Computed values

| Compound | Symmetry | Functional | Result |
|---|---|---|---|
| Sr4Bi3 | I-43d | r2SCAN+rVV10 | DOS(E$_{F}$) 0.81 per eV per atom |
| Rh$_{5}$CoS$_{8}$ | F-43m, #216 | r2SCAN | V/N 17.0 Å3/atom |
| Bi$_{4}$Sr$_{12}$PN$_{3}$ | Im-3m, #229 | r2SCAN+rVV10 | splitting of the top two valence bands 0.00 eV |
| Ga$_{2}$IrNiCo$_{2}$Mn$_{2}$ | P-4m2, #115 | r2SCAN | total DOS at the Fermi energy calculated with SOC 0.31 per eV per atom |